First-principles data

aqueous Ti-O scission with F⁻ as the etching species (Ti(OH)₃-OTi(OH)₃ cluster for TiO₂), with 4 extra explicit water molecules and 1 M etchant, route where the new group first attaches to the metal by LC-ωPBE-D3(BJ)/SMD//B3LYP-D4 (remark: this method missed its lab check; includes the metal's uptake of water; the metal may hold too few waters; forms with a further bridge, which can be much lower, were left out) -> relative Gibbs energy of the pre-reactive complex (25 °C, separated reactants as zero) 6.5 kJ mol⁻¹, ΔG of TS1 for Ti-F bond formation at 25 °C with respect to the separate reactants 17.3 kJ mol⁻¹, relative Gibbs energy ΔG of the intermediate (bond uncleaved, incoming non-water group bound to the metal, 25 °C, separated reactants as zero) -16.2 kJ mol⁻¹, Gibbs energy of the Ti–O cleavage transition state (TS2) at 25 °C measured from the reactants at infinite separation 19.3 kJ mol⁻¹, relative free energy of the product complex (PC) at 25 °C, with the sum of the isolated reactants set to zero 11.3 kJ mol⁻¹
Si–O bond-breaking reaction of the OH⁻ anion with the silylated oxide or low-κ film model cluster SiH(CH₃)₂-OSiH₃ in water, 3 added explicit waters, c(etchant) = 1 mol/L, along the associative path by PBE0-D3(BJ)/SMD//B3LYP-D4 (remark: this method missed its lab check) -> relative Gibbs energy of the pre-reactive complex (25 °C, separated reactants as zero) 37.9 kJ mol⁻¹, ΔG of TS1 for Si-O bond formation at 25 °C with respect to the separate reactants 60.2 kJ mol⁻¹, ΔGIM relative to the sum of the isolated reactants (adduct intermediate, T = 25 °C) 48.2 kJ mol⁻¹, Gibbs energy of the Si–O cleavage transition state (TS2) at 25 °C measured from the reactants at infinite separation 56.1 kJ mol⁻¹, relative free energy of the product complex (PC) at 25 °C, with the sum of the isolated reactants set to zero 1.9 kJ mol⁻¹
wet-etch step in which HCl in water breaks the Zn-Te bond of the ZnTe cluster model Zn(OH)(H₂O)₂-TeH, pathway with the new ligand coordinating to the metal first, 3 additional explicit waters, preformed etchant complex at 1 mol/L by LC-ωPBE-D3(BJ)/SMD//B3LYP-D4 (remark: this method missed its lab check; includes the metal's uptake of water; the metal may hold too few waters) -> relative Gibbs energy of the pre-reactive complex (25 °C, separated reactants as zero) -56.1 kJ mol⁻¹, ΔG of TS1 for Zn-Cl bond formation at 25 °C with respect to the separate reactants -37.4 kJ mol⁻¹, relative Gibbs energy ΔG of the intermediate (bond uncleaved, incoming non-water group bound to the metal, 25 °C, separated reactants as zero) -75.6 kJ mol⁻¹, relative free energy of the product complex (PC) at 25 °C, with the sum of the isolated reactants set to zero -35.1 kJ mol⁻¹
water-induced Si–O bond scission in aqueous Si(OSiH₃)(OH)₂-OSiH₃ (a molecular model of SiO₂), with 1 more explicit water, in pure H2O, adduct-forming associative path by DLPNO-CCSD(T)/CBS//B3LYP-D4 plus ωB97M-V/SMD solvation (remark: this method missed its lab check) -> relative Gibbs energy of the pre-reactive complex (25 °C, separated reactants as zero) 15.5 kJ mol⁻¹, Gibbs free energy of the first transition state (Si-O bond formation and 2 H transfers) relative to the separated reactants at 25 °C 123.1 kJ mol⁻¹, ΔGIM relative to the sum of the isolated reactants (adduct intermediate, T = 25 °C) 83.6 kJ mol⁻¹, Gibbs energy of the Si–O cleavage transition state (TS2) at 25 °C measured from the reactants at infinite separation 84.2 kJ mol⁻¹, relative free energy of the product complex (PC) at 25 °C, with the sum of the isolated reactants set to zero 32.3 kJ mol⁻¹
Si-O bond-breaking step in the wet etch of Si(CH₃)₂(OH)-OSi(OH)₃ (low-k organosilicate glass cluster model) by aqueous HF with H₃PO₄, 3 more waters included explicitly, 1 mol dm⁻³ etchant with its components already associated, proceeds associatively by PBE0-D3(BJ)/SMD//B3LYP-D4 (remark: this method missed its lab check) -> relative Gibbs energy of the pre-reactive complex (25 °C, separated reactants as zero) 4.9 kJ mol⁻¹, Gibbs free energy of the first transition state (Si-F bond formation and 3 H transfers) relative to the separated reactants at 25 °C 78.7 kJ mol⁻¹, free-energy difference at 25 °C (first intermediate, an adduct, minus separated reactants) 53.2 kJ mol⁻¹, relative free energy at 25 °C of the adduct formed as the second intermediate, with the sum of the isolated reactants set to zero 70.4 kJ mol⁻¹, relative free energy of the product complex (PC) at 25 °C, with the sum of the isolated reactants set to zero -5.2 kJ mol⁻¹
wet hydrolysis step breaking the Si–C bond of SiF₃–CH₂NH₂, a low-k film cluster model with or without prior plasma exposure, in neat water with 3 additional explicit waters, associative route by ωB97M-V/SMD//B3LYP-D4 (remark: this method missed its lab check) -> relative Gibbs energy of the pre-reactive complex (25 °C, separated reactants as zero) 20.1 kJ mol⁻¹, first transition-state free energy with respect to infinitely separated reactants (silicon–oxygen bond formation and hydrogen transfer, 25 °C) 28.3 kJ mol⁻¹, free-energy difference at 25 °C (first intermediate, an adduct, minus separated reactants) -56.0 kJ mol⁻¹, ΔG_TS2 relative to the free reactants (Si-O bond forming, T = 25 °C) -22.1 kJ mol⁻¹, relative free energy at 25 °C of the adduct formed as the second intermediate, with the sum of the isolated reactants set to zero -22.4 kJ mol⁻¹, Gibbs energy of the third transition state relative to the separated reactants (Si-C breaking and H transfer, 25 °C) 78.2 kJ mol⁻¹
hydrolytic cleavage of the Si-C bond in aqueous Si(OH)₃-CH₃ (a cluster representing a low-k OSG dielectric), adduct-free direct route in pure H₂O, 2 explicit waters in addition to the reactants by PBE0-D3(BJ)/SMD//B3LYP-D4 (remark: this method missed its lab check) -> relative Gibbs energy of the pre-reactive complex (25 °C, separated reactants as zero) 8.8 kJ mol⁻¹, Gibbs energy barrier ΔG‡ from separated reactants, Si-O forming and Si-C breaking with 3 H transfers, 25 °C 207.1 kJ mol⁻¹, relative free energy of the product complex (PC) at 25 °C, with the sum of the isolated reactants set to zero -71.7 kJ mol⁻¹
aqueous-phase Si–N bond breaking by NH₃ in silicon nitride modeled by the Si(OH)₃-NH₂ cluster, 3 added explicit waters, c(etchant) = 1 mol/L, along the associative path by ωB97M-V/SMD//B3LYP-D4 (remark: this method missed its lab check) -> relative Gibbs energy of the pre-reactive complex (25 °C, separated reactants as zero) 14.7 kJ mol⁻¹, ΔG of TS1 for Si-N bond formation at 25 °C with respect to the separate reactants 50.2 kJ mol⁻¹, ΔGIM relative to the sum of the isolated reactants (adduct intermediate, T = 25 °C) 33.5 kJ mol⁻¹, Gibbs energy of the Si–N cleavage transition state (TS2) at 25 °C measured from the reactants at infinite separation 50.8 kJ mol⁻¹, relative free energy of the product complex (PC) at 25 °C, with the sum of the isolated reactants set to zero 0.4 kJ mol⁻¹
Si-Si oxidation in the Si(SiH₃)F₂-SiH₃ silicon cluster model by H₂O₂(aq), microsolvated by 4 additional H2O, c(etchant) = 1 mol/L, oxidation in multiple steps by r2SCAN-D4/SMD//B3LYP-D4 (remark: this method missed its lab check) -> relative Gibbs energy of the pre-reactive complex (25 °C, separated reactants as zero) 24.3 kJ mol⁻¹, first transition-state free energy with respect to infinitely separated reactants (silicon–oxygen bond formation and hydrogen transfer, 25 °C) 23.2 kJ mol⁻¹, ΔGIM relative to the sum of the isolated reactants (adduct intermediate, T = 25 °C) 22.4 kJ mol⁻¹, ΔG(25 °C) for separated reactants → TS2 (Si–Si and O–O cleavage with Si–O formation and H transfer) 14.3 kJ mol⁻¹, relative free energy of the product complex (PC) at 25 °C, with the sum of the isolated reactants set to zero -515.2 kJ mol⁻¹
the aqueous cleavage of the Si-O bond of Si(OSiH3)(OH)2-OSiH3 (a cluster model of SiO2) by acid hydrolysis with H3O⁺, no further explicit waters, etchant at 1 mol/L, associative path by ωB97M-V/C-PCM//B3LYP-D4 (remark: this method missed its lab check; with so few waters the separated reactants lie too high, so the etchant seems too reactive) -> relative Gibbs energy of the pre-reactive complex (25 °C, separated reactants as zero) -9.2 kJ mol⁻¹, ΔG of TS1 for Si-O bond formation at 25 °C with respect to the separate reactants 48.7 kJ mol⁻¹, ΔGIM relative to the sum of the isolated reactants (adduct intermediate, T = 25 °C) 33.2 kJ mol⁻¹, Gibbs energy of the Si–O cleavage transition state (TS2) at 25 °C measured from the reactants at infinite separation 46.3 kJ mol⁻¹, relative free energy of the product complex (PC) at 25 °C, with the sum of the isolated reactants set to zero 19.9 kJ mol⁻¹
aqueous cleavage of the Si-N bond of Si(OSi(OH)3)(OH)2-NHSiH3 (a cluster model of nitride with silica on it) by HF with H3PO4, 3 more waters included explicitly, 1 mol dm⁻³ etchant with its components already associated, proceeds associatively by PBE0-D3(BJ)/SMD//B3LYP-D4 (remark: this method missed its lab check) -> relative Gibbs energy of the pre-reactive complex (25 °C, separated reactants as zero) 2.7 kJ mol⁻¹, ΔG of TS1 for Si-F bond formation at 25 °C with respect to the separate reactants 21.0 kJ mol⁻¹, ΔGIM relative to the sum of the isolated reactants (adduct intermediate, T = 25 °C) -18.1 kJ mol⁻¹, Gibbs energy of the Si–N cleavage transition state (TS2) at 25 °C measured from the reactants at infinite separation -11.4 kJ mol⁻¹, relative free energy of the product complex (PC) at 25 °C, with the sum of the isolated reactants set to zero -62.9 kJ mol⁻¹
wet-etch step in which H₃PO₄ in water breaks the Al-N bond of the AlN cluster model Al(OH)₂(H₂O)-NH₂, with 3 extra explicit water molecules and 1 M etchant, route where the new group first attaches to the metal by r2SCAN-D4/SMD//B3LYP-D4 (remark: this method missed its lab check; includes the metal's uptake of water; the metal may hold too few waters) -> relative Gibbs energy of the pre-reactive complex (25 °C, separated reactants as zero) -26.9 kJ mol⁻¹, ΔG of TS1 for Al-O bond formation at 25 °C with respect to the separate reactants 3.9 kJ mol⁻¹, relative Gibbs energy ΔG of the intermediate (bond uncleaved, incoming non-water group bound to the metal, 25 °C, separated reactants as zero) -49.7 kJ mol⁻¹, Gibbs free energy of TS2 (Al–N bond cleavage with H transfer) relative to the separated reactants at 25 °C -8.4 kJ mol⁻¹, relative free energy of the product complex (PC) at 25 °C, with the sum of the isolated reactants set to zero -53.5 kJ mol⁻¹